According to r²SCAN (on a learned potential's structures, which DFT didn't relax again where its forces were small, with any size correction from that potential's own relaxations), SrPt3O6 (space group Cmmm, orthorhombic) (ion: O, by: vacancy, charge: 0, directions: 1) has a migration barrier for O by vacancies in a neutral cell along the easiest path of 2.51 eV.